First-principles data

Q: What does DFT (r2SCAN) give for a fluorite NiSi₂(111) slab with 8.0 C atoms per nm² placed at random on its Si-terminated surface and then annealed (mean of 2 samples, cut with its top layer 0.78 Å above the next (Ni) layer, 151 Å² surface cell)?
A: The mean length of the Ni–C bonds joining the added atoms to the substrate is 2.10 Å and the mean length of the Si–C bonds joining the added atoms to the substrate is 1.87 Å.